Simulation summary

HSE06+BSE gives LaSiO3F in No. 189 (remark: doubtful) an Eb (lowest direct exciton) of 0.691 eV and an index of refraction n at a wavelength of 589 nm accounting for electron-hole attraction of 1.851.
GGA-PBEsol predicts that the (10-11) facet of Pb2HgSr4 in No. 166 (film thickness 9.6 Å) has a work function Φ of 2.90 eV.
WC gives the (11-20) facet of AuBa2N in No. 166 (film thickness 10.0 Å) a calculated smallest valence-to-conduction band gap at the same k-point of 0.347 eV.
r²SCAN gives Al3CuCo3Ru in No. 99 a N(E) within ~0.4 eV of EF of 0.560 states/eV per atom, a spin polarization near EF of -38.64 % and a maximum atom-resolved spin moment of 2.002 μB.